Simulation summary

[r2SCAN] Ga2O3 in the amorphous state, Ga atom (bonded to 4 O at 1.83 to 1.88 Å) (the lower in coupling of 2 such), sample 5, generated by quenching, no defect introduced (remark: such values missed their lab check; a learned potential made the glass): ⁷¹Ga quadrupole coupling constant (C_Q) = 10.1 MHz, η (EFG) = 0.79
[HSE06 on r2SCAN geometries] amorphous GaZnO_x (Ga/Zn = 1/1), Ga atom (bonded to 4 O at 1.79 to 1.87 Å), sample 5, generated by quenching, no defect introduced (remark: such values missed their lab check; a learned potential made the glass): ⁷¹Ga quadrupole coupling constant (C_Q) = -20.5 MHz
[r2SCAN] amorphous InGaO_x (In/Ga = 2/1), Ga atom (bonded to 4 O; to 5 O without the defect; 2.46 Å from the defect) at an O vacancy holding one H (charge +1; as H on metal; the missing O was bonded to 1 In and 2 Ga; nearest metals Ga at 1.9 Å, Ga at 2.5 Å, In at 2.6 Å, In at 2.9 Å and Ga at 3.6 Å) (remark: such values missed their lab check; a learned potential made the glass): ⁷¹Ga quadrupole coupling constant (C_Q) = 13.6 MHz, η (EFG) = 0.66
[HSE06 on r2SCAN geometries] amorphous InGaO_x (In/Ga = 1/5), Ga atom (with a share of the trapped electrons; neighbours O at 1.96, 2.01, 2.02 and 2.11 Å; nearest metal Ga at 2.45 Å; 3.15 Å from the defect) at interstitial H (charge -1; as a hydroxyl; nearest metals Ga at 2.3 Å, Ga at 2.8 Å, Ga at 2.8 Å, Ga at 2.8 Å and Ga at 3.2 Å) (remark: such values missed their lab check; a learned potential made the glass; the structure isn't a minimum in HSE06; metals trap two of the electrons, and in HSE06 such forms are almost never as stable as charge +1): ⁷¹Ga quadrupole coupling constant (C_Q) = -31.3 MHz, η (EFG) = 0.63
[r2SCAN] amorphous InGaO_x (In/Ga = 1/2), Ga atom (bonded to 4 O at 1.83 to 1.90 Å), sample 7, generated by quenching, no defect introduced (remark: such values missed their lab check; a learned potential made the glass): ⁷¹Ga quadrupole coupling constant (C_Q) = -23.3 MHz, η (EFG) = 0.52
[LAK on r2SCAN geometries] amorphous InGaZnO_x (In/Ga/Zn molar ratio 1/2/1), Ga atom (bonded to 5 O; 3.83 Å from the defect) at an O vacancy (charge +2; the missing O was bonded to 2 In, 1 Ga and 1 Zn; nearest metals Ga at 2.1 Å, In at 2.3 Å, Zn at 2.6 Å, In at 3.1 Å and Zn at 3.3 Å) (remark: such values missed their lab check; a learned potential made the glass): ⁷¹Ga quadrupole coupling constant (C_Q) = 11.2 MHz
[HSE06 on r2SCAN geometries] amorphous GaZnO_x (Ga/Zn = 5/1), Ga atom (bonded to 5 O at 1.92 to 2.04 Å), sample 4, generated by quenching, no defect introduced (remark: such values missed their lab check; a learned potential made the glass): ⁷¹Ga quadrupole coupling constant (C_Q) = 10.8 MHz
[r2SCAN] amorphous GaZnO_x (Ga/Zn = 2/1), Ga atom (bonded to 4 O; 3.08 Å from the defect) at an O vacancy (charge 0; the missing O was bonded to 2 Ga and 1 Zn; nearest metals Zn at 1.5 Å, Ga at 1.6 Å, Ga at 1.8 Å, Ga at 3.1 Å and Ga at 3.3 Å) (remark: such values missed their lab check; a learned potential made the glass): ⁷¹Ga quadrupole coupling constant (C_Q) = -22.5 MHz, η (EFG) = 0.53
[LAK on r2SCAN geometries] amorphous In-Ga-Zn oxide (In:Ga:Zn = 3:2:1), Ga atom (bonded to 4 O; to 5 O without the defect; 2.04 Å from the defect) at an O vacancy (charge +2; the missing O was bonded to 2 In, 1 Ga and 1 Zn; nearest metals Ga at 2.0 Å, In at 2.1 Å, Zn at 2.2 Å, In at 2.2 Å and In at 3.4 Å) (remark: such values missed their lab check; a learned potential made the glass; the sign means little, as η is near 1): ⁷¹Ga quadrupole coupling constant (C_Q) = -24.7 MHz
[r2SCAN] amorphous In-Ga-Zn oxide (In:Ga:Zn = 2:3:1), Ga atom (bonded to 5 O; 2.50 Å from the defect) at interstitial H (charge +1; as a hydroxyl; nearest metals Ga at 2.4 Å, Ga at 2.5 Å, Ga at 2.6 Å, In at 2.8 Å and Zn at 2.8 Å) (remark: such values missed their lab check; a learned potential made the glass): ⁷¹Ga quadrupole coupling constant (C_Q) = 21.1 MHz, η (EFG) = 0.81
[r2SCAN] amorphous InGaZnO_x (In/Ga/Zn molar ratio 1/4/1), Ga atom (bonded to 4 O; 2.52 Å from the defect) at interstitial H (charge -1; as a hydroxyl; nearest metals Ga at 2.5 Å, In at 2.7 Å, In at 2.8 Å, In at 3.2 Å and Ga at 3.2 Å) (remark: such values missed their lab check; a learned potential made the glass; metals trap two of the electrons, and in HSE06 such forms are almost never as stable as charge +1): ⁷¹Ga quadrupole coupling constant (C_Q) = 11.5 MHz, η (EFG) = 0.54
[r2SCAN] amorphous Ga-Zn oxide (Ga:Zn = 1:2), Ga atom (bonded to 3 O; to 4 O without the defect; 2.06 Å from the defect) at an O vacancy (charge 0; the missing O was bonded to 3 Ga and 1 Zn; nearest metals Ga at 1.6 Å, Ga at 1.7 Å, Ga at 2.1 Å, Zn at 2.4 Å and Ga at 3.1 Å) (remark: such values missed their lab check; a learned potential made the glass): ⁷¹Ga quadrupole coupling constant (C_Q) = 42.9 MHz, η (EFG) = 0.21